DFT results

Ca-Ta co-doped h-BN-like AlN (4.17% Ca, 2.08% Ta of cation sites), constrained to be planar, zero pressure, one Al₄₅Ca₂TaN₄₈ SQS / HSE06 on r²SCAN+rVV10 geometries (remark: not checked against measurements) / total energy relative to the wurtzite structure 197.6 meV per formula unit
hydroxylated (-111) surface of monoclinic HfO₂ with 2.3 terminal and 2.3 bridging OH groups per nm², Si atom (bonded to 3 H and N; one of 2 alike) of intact adsorbed trisilylamine, surface coverage 0.76 nm⁻² / HSE06 ΔSCF on r²SCAN+rVV10 geometries (remark: its lab check passed, but had no case like this) / binding energy E_b of the silicon 2p3/2 level with respect to the vacuum level of the surface without adsorbates (calibrated to one measured line) 105.55 eV
Si(100)-(2×1), with one Cl on each dimer atom, etch step (*Si)2(*SiCl)Si• + CF3I(g) → (*Si)2(*SiCl)SiI + CF3(g) (the dangling bond taking I from CF3I), 1.18 nm² cell / HSE06-D3(BJ)//r²SCAN+rVV10 (remark: not checked against measurements) / ΔE_rxn with reactants and products at infinite separation -0.73 eV / energy of the adsorbed products relative to the separated reactants -0.84 eV / E_des of the gaseous product 0.11 eV
bare Si0.5Ge0.5(100), with buckled dimers (p(2×2)) versus amorphous Al2O3 with 7.2 OH per nm², initial uptake of SiH2Cl2 with no inhibitor, 10 Pa precursor partial pressure / transition-state theory on rev-vdW-DF2//r²SCAN+rVV10 (no better than guessing on published processes) (remark: this method missed its lab check on sticking probabilities; first steps on ideal surfaces, not a film's selectivity; one patch of a glass that a learned potential made; the limits are for a further step that takes 1 s or no time; the slab has a lower form; this approach missed its lab check on selectivity; uptake on Al2O3 may be too high; uptake on bare SiGe may be too low) / lower limit of log10 of the uptake-rate selectivity for bare SiGe over Al₂O₃ at 400 °C -4.2 / lower limit of log10 of the uptake-rate selectivity for bare SiGe over Al₂O₃ at 500 °C -5.2 / lower limit of log10 of the uptake-rate selectivity for bare SiGe over Al₂O₃ at 600 °C -5.9 / upper bound on log₁₀[r_uptake(bare SiGe)/r_uptake(Al₂O₃)] at T = 400 °C -2.8 / upper bound on log₁₀[r_uptake(bare SiGe)/r_uptake(Al₂O₃)] at T = 500 °C -2.4 / upper bound on log₁₀[r_uptake(bare SiGe)/r_uptake(Al₂O₃)] at T = 600 °C -2.1
bare amorphous InGaZnO4, reaction Hf(NMe2)3* → Hf(NMe2)2* + NMe2* (further dissociation; following Hf(NMe2)4 → Hf(NMe2)3* + NMe2*; the grafted Hf is bonded to two O of the surface), slab model with a 1.16 nm² lateral cell / rev-vdW-DF2//r²SCAN+rVV10 (remark: not checked against measurements; one patch of a glass that a learned potential made; the initial surface has a lower form) / reaction energy to the product, at the best site found -1.05 eV
methylated amorphous SiO2 (a model of SiOCH), with 2.8 Si-CH3 and 1.4 OH per nm², reaction O-H* + WF6 → O-WF5* + HF, 1.45 nm² cell, gas at 10 Pa / transition-state theory on r²SCAN+rVV10 (remark: this method missed its lab check on sticking probabilities; one patch of a glass that a learned potential made; the slab may have a lower form) / log10 of the net rate per site in s⁻¹ at 150 °C, ignoring competing reactions -4.3 / log10 of the net rate per site in s⁻¹ at 250 °C, ignoring competing reactions -3.6 / log10 of the net rate per site in s⁻¹ at 350 °C, ignoring competing reactions -3.1 / log10 of the net rate per site in s⁻¹ at 450 °C, ignoring competing reactions -2.7
hydroxylated m-ZrO₂(-111) with 4.5 × 10¹⁴ bridging OH/cm², reaction O-H* + MoCp2H2 → O-MoH2(C5H5)* + CpH (MoCp2H2 = bis(cyclopentadienyl)dihydridomolybdenum), 10 Pa gas pressure, 1.33 nm² cell / transition-state theory on r²SCAN+rVV10 (remark: this method missed its lab check on sticking probabilities; includes a rearrangement of the surface) / log10 of the net rate per site in s⁻¹ at 150 °C, ignoring competing reactions -6.9 / log10 of the net rate per site in s⁻¹ at 250 °C, ignoring competing reactions -5.7 / log10 of the net rate per site in s⁻¹ at 350 °C, ignoring competing reactions -4.9 / log10 of the net rate per site in s⁻¹ at 450 °C, ignoring competing reactions -4.3
gaseous SnHI3⁺, doublet, cation of: hydridotriiodotin / ωB97X-D3(BJ) / θ_max(I–Sn–I) 113 °
Ruddlesden-Popper phase Ba₂TiO₄, (001) film at +2% biaxial strain, space group Cmcm / DD-PBE0 on r²SCAN+rVV10 geometries (remark: not checked against measurements) / calculated bandgap 4.20 eV
removal of one hydrogen atom from an isolated HfH₃ molecule to leave HfH₂ / CCSD(T)//ωB97X-D3(BJ) (remark: not checked against measurements) / bond strength (BDE, 0 K) 3.13 eV
NH₂- and H-covered AlN(10-10), each outermost Al bearing one NH₂ and each outermost N one H, reaction N-AlMeCl* + NH3 → N-AlCl(NH2)* + CH4 (co-reactant's ligand exchange; following N-H* + AlMe2Cl → N-AlMeCl* + CH4; the grafted Al is bonded to one N and one NH2 of the surface), slab model with a 0.93 nm² lateral cell / transition-state theory on r²SCAN+rVV10 (remark: this method missed its lab check on barriers) / log10 of the rate constant in s⁻¹ from the adsorbed state at 300 °C 0.1 / log10 of the rate constant in s⁻¹ from the adsorbed state at 400 °C 2.0
wurtzite gallium(III) nitride, Ge dopant on a Ga site (Ge_Ga), at the chemical-potential limit giving the lowest formation energy, Δμ(Ge) = 0 eV, Δμ(Ga) = -0.27 eV (elemental references) / r²SCAN with HSE06 band edges + a hydrogenic model with r²SCAN's band mass (remark: not checked against measurements) / energy of formation for net charge 0 with the electron chemical potential at the VBM 1.77 eV
second intermediate in the aqueous cleavage of the Si-O bond of Si(OH)3-OAl(OH)2(H2O) (a cluster model of a silicate of Al) by HF2⁻, 3 further explicit waters, etchant at 1 mol/L, associative path; at this point: adduct / B3LYP-D4/C-PCM / Si–O distance to the leaving group 1.837 Å / new Si–F bond length 1.725 Å / angle between the newly bound group and the leaving group at the reaction center 177 °
otherwise clean Si(001)-(2×1) with one P substituent in the nearest equivalent top site unbonded to the site, reaction Cl* + H* → HCl(g) (recombinative desorption) at neighbouring atoms of two dimers in one row (Si-Cl and Si-H), slab model with a 2.36 nm² lateral cell / r²SCAN+rVV10 (remark: this method missed its lab check on barriers; a lower path may exist; no saddle was found) / activation energy 2.86 eV
clean W(100), one impact of a neutral 15 eV He atom, normally incident, aimed 1.65 Å from one top-layer W atom and 1.80 Å from another, substrate temperature 0 K, depths relative to the highest substrate atom, negative above it / r²SCAN molecular dynamics (remark: one trajectory, not a mean) / shortest projectile–atom distance in the 16.2 fs snapshot 1.17 Å / shortest projectile–atom distance in the 18.8 fs snapshot 1.50 Å / shortest projectile–atom distance in the 25.7 fs snapshot 1.78 Å / shortest projectile–atom distance in the 28.4 fs snapshot 2.26 Å / shortest projectile–atom distance in the 31.1 fs snapshot 2.69 Å / shortest projectile–atom distance in the 36.2 fs snapshot 3.75 Å
wurtzite ZnO with Ca on 25% of the cation sites, (0001) film at 0% biaxial strain, one quasi-random Zn36Ca12O48 cell / r²SCAN+rVV10 (remark: not checked against measurements) / piezoelectrically stiffened longitudinal sound velocity along the c axis 5.95 km s⁻¹